With detailed balance with unit sticking on RPBE//rev-vdW-DF2, we obtain for adsorbed BHCl₂ on Co(0001) (remark: the same calculation in rev-vdW-DF2 missed its lab check on binding energies) a log10 of the desorption rate constant in s⁻¹ (200 °C) of 11.5, a log10 of the desorption rate constant in s⁻¹ (300 °C) of 12.4 and a log10 of the desorption rate constant in s⁻¹ (400 °C) of 13.0.
Calculations on tin substituting for cobalt (Sn_Co) in B20 CoSi with RPBE (remark: not checked against measurements) yield a lowest principal value of the elastic dipole (positive if it expands the crystal) of 19.5 eV, a middle principal value of the elastic dipole (positive if it expands the crystal) of 19.5 eV and a highest principal value of the elastic dipole (positive if it expands the crystal) of 24.0 eV.
Calculations on Ru4 cluster on Cu(111) (lowest form found, unreacted with the surface) with PBEsol (remark: the same calculation in r2SCAN+rVV10 missed its lab check; a cluster changed between flat and heaped in this method; its magnetic state differs between methods) yield a binding energy per atom against isolated adatoms (positive if bound) of 1.84 eV, an energy to detach one atom as an isolated adatom of 3.02 eV, an energy per atom relative to the bulk metal of 2.06 eV, a binding energy per atom against free atoms (positive if bound) of 5.71 eV and an energy to split into adsorbed clusters of 2 and 2 atoms of 3.18 eV.
With transition-state theory on PBEsol, we obtain for a single Rh adatom on a pseudomorphic Cu overlayer two atomic layers thick on Rh(111) (remark: not checked against measurements; the added element's arrangement is assumed; the prefactor is assumed, and may be tenfold off) a rate per path of exchange with a surface atom (25 °C) of 2.7e+08 s⁻¹, a rate per path of exchange with a surface atom (100 °C) of 2.5e+09 s⁻¹, a rate per path of exchange with a surface atom (250 °C) of 3.6e+10 s⁻¹ and a rate per path of exchange with a surface atom (400 °C) of 1.6e+11 s⁻¹.